## wurtzite aluminum nitride (P6₃mc, hexagonal), Zr incorporated on the Al sublattice adjacent to Zr incorporated on the Al sublattice, charge -1, spin 1/2, about Cs symmetry, nucleus: Al with 4 N at 1.80 to 1.92 Å, 3.2 Å from the atom with the most spin, mean of 2 alike
r2SCAN on HSE06 geometries results
²⁷Al CQ: -4.84 MHz
∫(ρ↑ − ρ↓) dV over the atom's Voronoi cell: 0.006 electrons